Ni<sub>2</sub>Cu<sub>3</sub>Al<sub>5</sub> [P4/mmm], (110) slab, d<sub>slab</sub> = 6.2 Å / DFT (PBE) / mean distance to the nearest neighbour: 2.512 Å / distance between the film's outermost nuclei: 4.352 Å / shortest distance between two atoms: 2.420 Å